DFT results

formula & system & theory & remark & activation energy E$_{a}$ (reference: reactants adsorbed separately) [eV] \\
\hline
reaction Ru(C2H5)Cp(CO)2* + O* → Ru(cyclo[CCHCHCHCH])(C2H5)(CO)2* + OH* on Ru(0001) precovered with 7.5 O per nm² & 1.59 nm² cell & RPBE//rev-vdW-DF2 & an adsorbed state may be short-lived; a lower minimum lies just before the saddle & 0.52 \\
HF(a) + O(a) → OH(a) + F(a) on Mo(321) & - & RPBE//rev-vdW-DF2 & - & 0.15 \\